First-principles data

According to DFT (PBEsol), a substitutional manganese impurity at the magnesium site in MgYIn (P31m, No. 157) (substitution level 1/9) has an a-axis lattice constant of 7.414 Å, a c of 4.603 Å, a mean dopant–neighbour distance over the 12 closest atoms of 3.195 Å and a relative variation of the volume per atom of -1.068 %.

According to HSEsol, FeCo3Ni8 (P-31m, No. 162) has a net spin moment of 1.25 μ_B/atom.

According to PET-OMAD-S (machine-learned potential), a neutral molybdenum vacancy in W2MoGe2Si4 (I4mm, No. 107) (36-atom supercell, referenced to the pure elements) has a formation energy of 3.56 eV.

According to r²SCAN+D3(BJ), a neutral antimony vacancy (site 2 of 2) in Bi2Sb2STe5 (Cm, No. 8) (30-site supercell) has a theoretical maximum gap around the Fermi energy of 0.748 eV and a theoretical electronic gap between occupied and empty levels of 0.000 eV.

At the DFT (PBEsol) level, a neutral Li interstitial in K6O2ClBr (Cmmm) (30-atom cell, from the pure elements) shows a formation energy of 0.41 eV.

At the r²SCAN+D3(BJ)-ATM level, a substitutional bromine impurity at the iodine site in RbSr2O6I (R-3, No. 148) (substitution level 1/4) (remark: doubtful: it includes the strain energy of another functional's geometry) shows an energy of substitution of 4.81 eV.

At the MACE-MPA-0 (machine-learned potential) level, C substituting for N in ZnHfN2 (I-42d) (1 in 16) shows an energy of substitution of 2.74 eV.

According to DFT (PBEsol), La2MnIr3P4 (P-4m2) has a N(E) within ~0.4 eV of EF of 0.533 states/eV per atom.

According to PET-OMAD-S (machine-learned potential), ordered WSi0.5Ge1.5 (Amm2, No. 38) has a Hill-averaged shear modulus GH of 91.87 GPa, a VRH Young's modulus of 237.0 GPa, a highest phonon frequency at q = 0 for the cell used in the calculation of 321.1 cm⁻¹, a Poisson's ratio (Voigt–Reuss–Hill average) of 0.290, a longitudinal sound velocity vl (polycrystalline) of 5.193 km/s and a polycrystalline transverse sound velocity of 2.825 km/s.

According to DFT (r2SCAN), a neutral gold self-interstitial in AuSbTe2 (Cmmm, No. 65) (32-atom supercell, referenced to the pure elements) has a formation energy of 1.36 eV.

According to hybrid DFT (HSE06), a substitutional arsenic impurity at the aluminum site (12-fold site) in Fe5Al8 (I-43m, No. 217) (substitution level 1/16) (remark: doubtful) has an energy of substitution of 0.48 eV.

According to DFT (PBEsol), WRhPt3Ni (Cmcm, No. 63) has a N(E) within ~0.4 eV of EF of 1.062 states/eV per atom, a Hill-averaged shear modulus GH of 100.8 GPa, a VRH Young's modulus of 270.8 GPa, a Poisson's ratio (Voigt–Reuss–Hill average) of 0.343, a longitudinal sound velocity vl (polycrystalline) of 4.812 km/s and a polycrystalline transverse sound velocity of 2.351 km/s.